DFT results

When CH2OH(ads) on Ru(0001) precovered with cyclopentadienyl (Cp) groups at 1.9 per nm² (surface cell area 1.59 nm²) is calculated with rev-vdW-DF2 (remark: this method missed its lab check on clean surfaces; the clean surface's cell may differ in width), the weakening of adsorption relative to the clean surface (positive if weaker) is 0.17 eV.
When CH3CH2OH/Rh(111) with 1.9 EtCp nm⁻² preadsorbed (surface cell area 1.57 nm²) is calculated with RPBE//rev-vdW-DF2 (remark: the same calculation in rev-vdW-DF2 missed its lab check on clean surfaces; the clean surface's cell may differ in width; it binds differently on the clean surface), the weakening of adsorption relative to the clean surface (positive if weaker) is 0.05 eV.
When CH3CH2O/Ir(111) with 1.9 EtCp nm⁻² preadsorbed (surface cell area 1.61 nm²) is calculated with RPBE//rev-vdW-DF2 (remark: the same calculation in rev-vdW-DF2 missed its lab check on clean surfaces; the clean surface's cell may differ in width), the weakening of adsorption relative to the clean surface (positive if weaker) is 0.18 eV.
When AlH(CH3)2 on Al/Sc-terminated Al3Sc(111) with preadsorbed Cp (3.0 nm⁻²) (surface cell area 2.03 nm²) is calculated with optB88-vdW//rev-vdW-DF2 (remark: the same calculation in rev-vdW-DF2 missed its lab check on clean surfaces; the surface itself rearranges; an adsorbed state may be short-lived; may include a further rebuilding of the surface; the clean surface's cell may differ in width), the weakening of adsorption relative to the clean surface (positive if weaker) is 0.18 eV.
When CH3OH adsorbed on Mo(110) precovered with 4.5 N(CH3)2 per nm² (1.12 nm² cell) is calculated with RPBE//rev-vdW-DF2 (remark: the same calculation in rev-vdW-DF2 missed its lab check on clean surfaces; it binds differently on the clean surface), the weakening of adsorption relative to the clean surface (positive if weaker) is 0.49 eV.
We ran r²SCAN+rVV10//rev-vdW-DF2 on HCN adsorbed on Si-terminated NbSi2(10-12) precovered with 3.9 Si per nm² (1.53 nm² cell) (remark: the same calculation in rev-vdW-DF2 missed its lab check on clean surfaces; the search may have missed a lower arrangement of the layer; the clean surface was searched harder than the layer) and found that its weakening of adsorption relative to the clean surface (positive if weaker) is 0.61 eV.
When SiH4 on the Si-terminated (111) surface of CoSi2 precovered with 5.4 Co/nm² (surface cell area 1.12 nm²) is calculated with rev-vdW-DF2 (remark: this method missed its lab check on clean surfaces; an adsorbed state may be short-lived; it may split as it lands; it binds differently on the clean surface), the weakening of adsorption relative to the clean surface (positive if weaker) is -1.50 eV.
When IrCl3 adsorbed on Si-terminated IrSi(011) (b < a < c) precovered with 12.7 H nm⁻² (surface cell area 1.57 nm²) is calculated with RPBE//rev-vdW-DF2 (remark: the same calculation in rev-vdW-DF2 missed its lab check on clean surfaces; it may split as it lands; a bond is so stretched that an adsorbate may be little more than its pieces; an adsorbed state may be short-lived), the weakening of adsorption relative to the clean surface (positive if weaker) is 0.77 eV.
We ran optB88-vdW//rev-vdW-DF2 on SiH3N(CH3)2 on CoSi(100) (Co/Si termination) precovered by 1,4-diisopropyl-1,4-diazabutadiene at 0.6 per nm² (1.56 nm² cell, iPr-dad: 1,4-diisopropyl-1,4-diazabutadiene) (remark: the same calculation in rev-vdW-DF2 missed its lab check on clean surfaces; it may split as it lands; an adsorbed state may be short-lived; the clean surface's cell may differ in width) and found that its weakening of adsorption relative to the clean surface (positive if weaker) is 0.02 eV.
We ran rev-vdW-DF2 on SiH3SiHSiH3 adsorbed on Si-terminated MnP-type RhSi(011) (axes b < a < c) precovered with 8.8 Cl per nm² (1.58 nm² cell) (remark: this method missed its lab check on clean surfaces; an adsorbed state may be short-lived; an adsorbate has partly split) and found that its weakening of adsorption relative to the clean surface (positive if weaker) is 0.22 eV.
When Al(CH3)2(ads) on (Al,Rh)-terminated RhAl(110) with F preadsorbed at 11.9 nm⁻² (surface cell area 1.01 nm²) is calculated with r²SCAN+rVV10//rev-vdW-DF2 (remark: the same calculation in rev-vdW-DF2 missed its lab check on clean surfaces; the surface itself rearranges; the layer rearranges into a lower form than its reference; an adsorbed state may be short-lived; the layer has a lower arrangement that the search missed; may include a further rebuilding of the surface; it binds differently on the clean surface), the weakening of adsorption relative to the clean surface (positive if weaker) is -1.24 eV.
When SiH3Cl* on (CH3)3CN-precovered Si-terminated t-MoSi2(112) (2.4 (CH3)3CN per nm²) (surface cell area 1.65 nm²) is calculated with r²SCAN+rVV10//rev-vdW-DF2 (remark: the same calculation in rev-vdW-DF2 missed its lab check on clean surfaces; the clean surface's cell may differ in width), the weakening of adsorption relative to the clean surface (positive if weaker) is 0.01 eV.
We ran r²SCAN+rVV10//rev-vdW-DF2 on SiH3SiH2SiH2 adsorbed on Ru/Si-terminated CsCl-type RuSi(110) precovered with 7.2 Cl per nm² (0.97 nm² cell) (remark: the same calculation in rev-vdW-DF2 missed its lab check on clean surfaces; the surface itself rearranges; the layer rearranges into a higher form than its reference, and a lower one may exist; an adsorbate has partly split) and found that its weakening of adsorption relative to the clean surface (positive if weaker) is 2.58 eV.
We ran rev-vdW-DF2 on TiBr4 on Si-terminated C54 TiSi2(111) with 5.9 preadsorbed I atoms per nm² (surface cell area 1.36 nm²) (remark: this method missed its lab check on clean surfaces; an adsorbed state may be short-lived; the layer has a lower arrangement that the search missed; it binds differently on the clean surface) and found that its weakening of adsorption relative to the clean surface (positive if weaker) is 0.48 eV.
We ran rev-vdW-DF2 on adsorbed SiH2CH3 on dmap-precovered (1.9 nm⁻²) Ni/Si-terminated NiSi(111) (1.54 nm² cell, dmap: 1-dimethylamino-2-propoxide) (remark: this method missed its lab check on clean surfaces; the layer has a lower arrangement that the search missed; the clean surface's cell may differ in width) and found that its weakening of adsorption relative to the clean surface (positive if weaker) is 0.09 eV.